At the r²SCAN level, monoclinic Ca2Ag3Ga in Cm shows a reflectivity (450 nm) of 65 %, a reflectivity (550 nm) of 69 %, a reflectivity (633 nm) of 67 % and a reflectivity (650 nm) of 67 %.
At the r²SCAN+rVV10 level, NiSe2 in P-3m1 shows a ⟨V_Bader⟩(Ni) of 10.4 Å³ and a ⟨V_Bader⟩(Se) of 21.9 Å³.